First-principles data

Formula; Symmetry; System; Method; Result
YRhC2; Amm2; -2% uniaxial strain along [010]; DFT-PBEsol; cell volume per atom 12.9 A^3/atom
cubic gold arsenide (Au2As); Fm-3m, no. 225; -; AM05; cell volume per atom 19.7 A^3/atom
monoclinic calcium titanium oxide (Ca2Ti3O8); C2/m, no. 12; at 15 GPa; DFT (r2SCAN); static dielectric constant 24.0
YTiPt; P4/nmm; -; hybrid DFT (HSE06); "elastic constant C33 175.7 GPa; elastic constant C44 33.27 GPa; Poisson's ratio (Voigt–Reuss–Hill average) 0.357; longitudinal sound velocity v_l (polycrystalline) 4.336 km s⁻¹; v_t (polycrystal) 2.046 km s⁻¹; elastic Debye temperature θ_D 246.6 K"